LDA predicts that a neutral S-on-W antisite in trigonal TaWSSe3 in P3m1 (24-atom simulation cell, with respect to the elemental phases) (remark: doubtful: it includes the strain energy of another functional's geometry) has a defect formation energy of 4.90 eV.
r2SCAN gives the neutral N vacancy (site 4 of 5) in hexagonal ordered Sc0.625Al0.375N in P-6m2 (48-atom simulation cell, with respect to the elemental phases) a defect formation energy of 4.04 eV.
PBE gives a neutral Ga-on-Sc antisite in ScGa3C3 in P63/mmc (56-atom cell, from the pure elements) a defect formation energy of 4.33 eV.
PBE gives a neutral Cu interstitial defect in monoclinic ScGaO3 in Cm (30-atom simulation cell, with respect to the elemental phases) a defect formation energy of 3.27 eV.
PBE+D3(BJ) predicts that the neutral Bi vacancy (site 1 of 3) in tsumoite (BiTe) (Te-rich case, periodic cell with 36 atoms) (remark: doubtful) has a defect formation energy of 1.58 eV.
PBE predicts that a neutral O vacancy (site 2 of 3) in In2Si2O7 in C2/m (33-atom cell, from the pure elements) (remark: doubtful) has a defect formation energy of 5.12 eV.
PET-OMAD-S (machine-learned potential) gives the neutral Nb vacancy in hexagonal ordered Ta0.5Nb0.5C in P-6m2 (36-atom simulation cell, with respect to the elemental phases) a defect formation energy of 4.95 eV.
LDA predicts that a neutral Zr vacancy in ZrNi4Zn in F-43m (24-atom cell, from the pure elements) (remark: doubtful: it includes the strain energy of another functional's geometry) has a defect formation energy of 4.53 eV.
TPSS predicts that a neutral Al-on-Pt antisite in orthorhombic RuCo2PtAl4 in Cmmm (biaxial ε∥ = -1.5% on (001) ≡ {100}_tet, 32 atoms/cell, μi from the pure elements) (remark: doubtful: it includes the strain energy of another functional's geometry) has a defect formation energy of 2.05 eV.
PBEsol predicts that the neutral O vacancy (site 3 of 4) in monoclinic ScInSi2O7 in C2 (33-atom simulation cell, with respect to the elemental phases) has a defect formation energy of 5.31 eV.
rVV10 predicts that a neutral Sn interstitial in monoclinic SnGe2Sb6S3Te9 in Cm (42-atom simulation cell, with respect to the elemental phases) (remark: doubtful) has a defect formation energy of 1.41 eV.
MACE-MPA-0 (machine-learned potential) gives the neutral Si vacancy (site 2 of 4) in orthorhombic ordered Hf0.5Ti0.5Si2 in Amm2 (30-atom simulation cell, with respect to the elemental phases) a defect formation energy of 0.97 eV.
PBEsol gives a neutral N interstitial in cubic Mg4HfN4 in P-43m (36-atom simulation cell, with respect to the elemental phases) a defect formation energy of 1.62 eV.
PET-OMat-S (machine-learned potential) gives a neutral Ge-on-Pt antisite in monoclinic PtPd3Ge4 in Pm (32-atom simulation cell, with respect to the elemental phases) a defect formation energy of 2.20 eV.
PBE gives a neutral Ti-on-Pb antisite in rhombohedral PbTiSb2 in R3m (28-atom simulation cell, with respect to the elemental phases) a defect formation energy of 0.47 eV.
LDA predicts that a neutral Sb vacancy in a sheet of BiSbTe3 (20-atom cell, from the pure elements) has a defect formation energy of 1.56 eV.